| compound | symmetry | system | functional | remark | result |
|---|---|---|---|---|---|
| Mn2NbNiO6 | P1, No. 1 | - | CHGNet 0.3.0 (machine-learned potential) | - | lowest zone-center optical phonon frequency (negative if imaginary) 111.8 cm^-1 |
| UO2Br | Cmcm | +0.8% uniaxial strain along [100] | rVV10 | - | maximum spin magnetic moment on a single atom 0.870 Bohr magnetons; E(ε) − E(0) 1.398 meV atom⁻¹; uniaxial stress (tension positive) 2.635 GPa |
| HfO8Sb2Sr | P-3m1, No. 164 | - | HSE12 | - | calculated E_g (direct) 4.603 eV; median energy of optical transitions 10.25 eV |
| Ta7Mo | P4/mmm | +2% biaxial strain in the (001) plane | EAM (force field) | - | cell volume per atom 18 Å^3/atom |
| Bi2In2Sb2Se9 | C2/m, No. 12 | - | HSE06+D3(BJ) | - | calculated E_g (direct) 0.865 eV |
| ordered Y2S0.5Se2.5 | C2/m, No. 12 | - | GGA-PBEsol | - | formation energy -1.9 eV per atom |
| karrooite (magnesium dititanate) | Cmcm, No. 63 | +5.4% [010]/[100] shear strain | r²SCAN | doubtful | directionally averaged hole effective mass (harmonic mean) 1.082 m0 |
| CoCrTa2 | P4/mmm, No. 123 | - | WC | - | DOS within ~0.2 eV of E_F 0.846 states/eV per atom; average band velocity magnitude at E_F 2.963 10⁵ m/s |